the aqueous cleavage of the Si-F bond of Si(OSiH3)2(OH)-F (a cluster model of fluorinated SiO2) by water (helped by HF), 3 further explicit waters, etchant at 1 mol/L, associative path | ωB97M-V/SMD//B3LYP-D4 (remark: this method missed its lab check) | relative Gibbs energy of the pre-reactive complex (25 °C, separated reactants as zero): 28.0 kJ/mol | G(TS1) − G(separated reactants) for Si–O formation at 25 °C: 50.8 kJ/mol | ΔG of the first intermediate (adduct) vs. separated reactants at 25 °C: 38.6 kJ/mol | ΔG(separated reactants → adduct Int2) at 25 °C: 62.7 kJ/mol | ΔG‡ for Si-F cleavage with H transfer via TS3 measured from the separated reactants at 25 °C: 75.7 kJ/mol | free energy of the product complex with respect to the isolated reactants at 25 °C: 36.2 kJ/mol
aqueous cleavage of the Si-Cl bond of Si(OSiH3)3-Cl (a cluster model of SiO2 with leftover Cl) by water, in neat water with 3 additional explicit waters, direct route without adduct formation | ωB97M-V/SMD//B3LYP-D4 (remark: this method missed its lab check) | relative Gibbs energy of the pre-reactive complex (25 °C, separated reactants as zero): 25.8 kJ/mol | free-energy barrier from the separated reactants at 25 °C for forming Si–O and breaking Si–Cl with 2 H transfers: 46.3 kJ/mol | free energy of the product complex with respect to the isolated reactants at 25 °C: -10.7 kJ/mol
aqueous Si-O scission with H₃PO₄ as the etching species (Si(OH)F₂-OSiH₃ cluster for SiO₂), 1 M etchant, 3 more waters treated explicitly, associative channel | ωB97M-V/SMD//B3LYP-D4 (remark: this method missed its lab check) | relative Gibbs energy of the pre-reactive complex (25 °C, separated reactants as zero): 10.6 kJ/mol | G(TS1) − G(separated reactants) for Si–O formation at 25 °C: 33.7 kJ/mol | ΔG of the first intermediate (adduct) vs. separated reactants at 25 °C: 29.0 kJ/mol | ΔG(separated reactants → adduct Int2) at 25 °C: 47.0 kJ/mol | ΔG(separated reactants → Si-O cleavage TS3) at 25 °C: 48.3 kJ/mol | free energy of the product complex with respect to the isolated reactants at 25 °C: 45.4 kJ/mol
the aqueous cleavage of the Si-Si bond of Si(SiH3)(OH)2-SiH3 (a cluster model of silicon) by two HF, 3 further explicit waters, etchant at 1 mol/L, its parts already together, associative path | r2SCAN-D4/SMD//B3LYP-D4 (remark: this method missed its lab check) | relative Gibbs energy of the pre-reactive complex (25 °C, separated reactants as zero): 18.7 kJ/mol | free energy of TS1 with respect to the isolated reactants at 25 °C (Si–F formation with 3 H transfers): 51.0 kJ/mol | relative Gibbs energy of the intermediate adduct (25 °C, separated reactants taken as zero): 37.9 kJ/mol | Gibbs free energy change from the separate reactants to transition state 2 (Si–Si bond rupture with 3 H transfers) at 25 °C: 71.8 kJ/mol | free energy of the product complex with respect to the isolated reactants at 25 °C: -103.4 kJ/mol
oxidation of the Ge–Si linkage in the SiGe model compound Ge(SiH₃)(OH)₂–SiH₃ with AcOOH in H2O, explicit solvation by 3 extra waters, 1 molar etchant, oxidation in more than one elementary step | LC-ωPBE-D3(BJ)/SMD//B3LYP-D4 (remark: this method missed its lab check) | relative Gibbs energy of the pre-reactive complex (25 °C, separated reactants as zero): 18.3 kJ/mol | free energy of TS1 with respect to the isolated reactants at 25 °C (Ge–O formation with 3 H transfers): 67.2 kJ/mol | ΔG of the first intermediate (adduct) vs. separated reactants at 25 °C: 31.5 kJ/mol | Gibbs energy of the second transition state relative to the separated reactants (Si-O forms and Ge-O breaks, 25 °C): 78.1 kJ/mol | Gibbs energy of the second intermediate relative to the separated reactants (with the bond whole, 25 °C): 70.4 kJ/mol | Gibbs energy of the third transition state relative to the separated reactants (Ge-O forms, Ge-Si breaks, O-O breaks and 2 H transfers, 25 °C): 87.8 kJ/mol
the aqueous cleavage of the Ge-H bond of GeH(GeH3)2-H (a cluster model of germanium) by HF2⁻, 1 further explicit water, etchant at 1 mol/L, direct path with no adduct | ωB97M-V/C-PCM//B3LYP-D4 (remark: this method missed its lab check; with so few waters the separated reactants lie too high, so the etchant seems too reactive) | relative Gibbs energy of the pre-reactive complex (25 °C, separated reactants as zero): 40.3 kJ/mol | ΔG‡ vs. separated reactants (Ge–F formation, Ge–H cleavage, H transfer, 25 °C): 140.4 kJ/mol | free energy of the product complex with respect to the isolated reactants at 25 °C: 23.4 kJ/mol
aqueous Si-O scission with HF as the etching species (Si(OSiH₃)₂(OCH₃)-OSiH₃ cluster for SiO₂), 1 M etchant, 3 more waters treated explicitly, associative channel | ωB97M-V/SMD//B3LYP-D4 (remark: this method missed its lab check) | relative Gibbs energy of the pre-reactive complex (25 °C, separated reactants as zero): 30.1 kJ/mol | relative Gibbs energy of TS1 (Si-F bond forming and H transfer, 25 °C, separated reactants taken as zero): 65.6 kJ/mol | ΔG of the first intermediate (adduct) vs. separated reactants at 25 °C: 51.8 kJ/mol | ΔG(separated reactants → adduct Int2) at 25 °C: 44.7 kJ/mol | free energy of the product complex with respect to the isolated reactants at 25 °C: 27.4 kJ/mol
the aqueous cleavage of the Sn-O bond of Sn(OH)3-OZn(OH)(H2O)2 (a cluster model of an oxide of In, Ga, Zn or Sn, such as IGZO or ITO) by HF with H3O⁺, 3 further explicit waters, etchant at 1 mol/L, its parts already together, a path on which the metal first binds the new group | ωB97M-V/C-PCM//B3LYP-D4 (remark: this method missed its lab check; includes the metal's uptake of water; the metal may hold too few waters; forms with a further bridge, which can be much lower, were left out) | relative Gibbs energy of the pre-reactive complex (25 °C, separated reactants as zero): -153.0 kJ/mol | G(TS1) − G(separated reactants) for Sn–F formation at 25 °C: -137.7 kJ/mol | ΔG of the first intermediate (bond unbroken, new non-aqua ligand on the metal) vs. separated reactants at 25 °C: -202.9 kJ/mol | G(TS2, 2 H transfers) − G(separated reactants) at 25 °C: -156.7 kJ/mol | ΔG(IM2) relative to isolated reactants (bond unbroken, new metal-bound group other than H₂O, T = 25 °C): -162.6 kJ/mol | free energy of the product complex with respect to the isolated reactants at 25 °C: -175.6 kJ/mol
aqueous cleavage of the Si-O bond of Si(CH2CH2CF3)(OH)2-OSiH3 (a cluster model of a low-k film or a silane's monolayer) by F⁻, 1 M etchant, 3 more waters treated explicitly, associative channel | r2SCAN-D4/SMD//B3LYP-D4 (remark: this method missed its lab check) | relative Gibbs energy of the pre-reactive complex (25 °C, separated reactants as zero): 10.6 kJ/mol | G(TS1) − G(separated reactants) for Si–F formation at 25 °C: 41.7 kJ/mol | relative Gibbs energy of the intermediate adduct (25 °C, separated reactants taken as zero): 38.1 kJ/mol | free energy of the second transition state (Si–O bond breaking) relative to the isolated reactants at 25 °C: 57.5 kJ/mol | free energy of the product complex with respect to the isolated reactants at 25 °C: 23.5 kJ/mol
aqueous-phase reaction of OH⁻ with Ge(GeH₃)₃-GeH₃ (Ge cluster model) that breaks the Ge-Ge bond, with 3 extra water molecules treated explicitly, 1 mol L⁻¹ etchant, direct pathway involving no adduct | ωB97M-V/C-PCM//B3LYP-D4 (remark: this method missed its lab check) | relative Gibbs energy of the pre-reactive complex (25 °C, separated reactants as zero): 43.9 kJ/mol | G_TS1 − ΣG(isolated reactants) at 25 °C (forming Ge–O and breaking Ge–Ge with H transfer): 84.3 kJ/mol | relative free energy of the post-cleavage intermediate carrying a new group on its center (25 °C, sum of isolated reactants set to zero): 92.2 kJ/mol | G_rel of the 2nd TS (H transfer, 25 °C, reference: reactants at infinite separation): 115.1 kJ/mol | free energy of the product complex with respect to the isolated reactants at 25 °C: 50.6 kJ/mol
Si–O bond scission in aqueous Si(OH)F₂-OSiH₃, a molecular model of SiO₂, by H2O with the aid of HF, 1 M etchant, 3 more waters treated explicitly, associative channel | LC-ωPBE-D3(BJ)/SMD//B3LYP-D4 (remark: this method missed its lab check) | relative Gibbs energy of the pre-reactive complex (25 °C, separated reactants as zero): 19.5 kJ/mol | G(TS1) − G(separated reactants) for Si–O formation at 25 °C: 46.2 kJ/mol | ΔG of the first intermediate (adduct) vs. separated reactants at 25 °C: 28.9 kJ/mol | G(TS2, 3 H transfers) − G(separated reactants) at 25 °C: 45.5 kJ/mol | ΔG(separated reactants → adduct Int2) at 25 °C: 37.4 kJ/mol | ΔG‡ for H transfer via TS3 measured from the separated reactants at 25 °C: 50.6 kJ/mol
aqueous cleavage of the Ga-O bond of Ga(OH)2(H2O)-OSn(OH)3 (a cluster model of an oxide of In, Ga, Zn or Sn, such as IGZO or ITO) by F⁻, 3 additional explicit water molecules, 1 M etchant, pathway in which the metal first binds the incoming group | ωB97M-V/C-PCM//B3LYP-D4 (remark: this method missed its lab check; includes the metal's uptake of water; the metal may hold too few waters; forms with a further bridge, which can be much lower, were left out) | relative Gibbs energy of the pre-reactive complex (25 °C, separated reactants as zero): -85.5 kJ/mol | relative Gibbs energy of TS1 (Ga-F bond forming and H transfer, 25 °C, separated reactants taken as zero): -70.3 kJ/mol | Gibbs free energy of the intermediate (bond intact, new non-water ligand on the metal) relative to the separated reactants at 25 °C: -105.3 kJ/mol | free energy of the second transition state (Ga–O bond breaking) relative to the isolated reactants at 25 °C: -85.2 kJ/mol | free energy of the product complex with respect to the isolated reactants at 25 °C: -80.9 kJ/mol
the aqueous oxidation of the Si-Si bond of SiH2(OH)-SiH2CH3 (a cluster model of carbon-doped silicon) by H2O2, 3 further explicit waters, etchant at 1 mol/L, multistep oxidation | DLPNO-CCSD(T)/CBS//B3LYP-D4 plus ωB97M-V/SMD solvation (remark: this method missed its lab check) | relative Gibbs energy of the pre-reactive complex (25 °C, separated reactants as zero): 28.4 kJ/mol | free energy of TS1 with respect to the isolated reactants at 25 °C (Si–O formation with 2 H transfers): 98.0 kJ/mol | relative Gibbs energy of the intermediate adduct (25 °C, separated reactants taken as zero): 95.6 kJ/mol | second transition-state free energy at 25 °C for silicon–oxygen bond formation with hydrogen transfer and cleavage of the Si–Si and O–O bonds, referenced to infinitely separated reactants: 114.8 kJ/mol | free energy of the product complex with respect to the isolated reactants at 25 °C: -533.5 kJ/mol
acid hydrolysis of the Si–O bond in the SiO₂ cluster model Si(OSiH₃)(OH)₂-OSiH₃ by aqueous H₃O⁺, 1 M etchant, 3 more waters treated explicitly, associative channel | ωB97M-V/C-PCM//B3LYP-D4 (remark: this method missed its lab check; probably too high, as the hydronium must stay beside the bond) | relative Gibbs energy of the pre-reactive complex (25 °C, separated reactants as zero): 34.8 kJ/mol | G(TS1) − G(separated reactants) for Si–O formation at 25 °C: 90.3 kJ/mol | ΔG of the first intermediate (adduct) vs. separated reactants at 25 °C: 90.4 kJ/mol | G_rel of the 2nd TS (H transfer, 25 °C, reference: reactants at infinite separation): 90.9 kJ/mol | ΔG(separated reactants → adduct Int2) at 25 °C: 80.2 kJ/mol | ΔG‡ for Si-O cleavage with H transfer via TS3 measured from the separated reactants at 25 °C: 87.1 kJ/mol
aqueous reaction Si(OH)₂NH(SiH₂NH) (ring cluster model of silicon nitride) + HF with Si–N cleavage at Si(OH)₂-NH, with 3 extra water molecules treated explicitly, 1 mol L⁻¹ etchant, direct pathway involving no adduct | r2SCAN-D4/SMD//B3LYP-D4 (remark: this method missed its lab check) | relative Gibbs energy of the pre-reactive complex (25 °C, separated reactants as zero): -0.4 kJ/mol | relative free energy of the TS (Si-F formation and Si-N cleavage, separated reactants = 0, 25 °C): 18.3 kJ/mol | free energy of the product complex with respect to the isolated reactants at 25 °C: -114.3 kJ/mol
oxidation of the Ge–Si linkage in the SiGe model compound GeF₃–SiH₃ with AcOOH in H2O, explicit solvation by 3 extra waters, 1 molar etchant, oxidation in more than one elementary step | ωB97M-V/SMD//B3LYP-D4 (remark: this method missed its lab check) | relative Gibbs energy of the pre-reactive complex (25 °C, separated reactants as zero): 18.6 kJ/mol | Gibbs energy of the first transition state relative to the separated reactants (Si-O forms, Ge-Si breaks and H transfer, 25 °C): 28.6 kJ/mol | relative Gibbs free energy of the intermediate at 25 °C (bond broken and not replaced, separated reactants = 0): -58.9 kJ/mol | Gibbs energy of the second transition state relative to the separated reactants (2 Ge-O bonds form, O-O breaks and 2 H transfers, 25 °C): 19.0 kJ/mol | free energy of the product complex with respect to the isolated reactants at 25 °C: -457.6 kJ/mol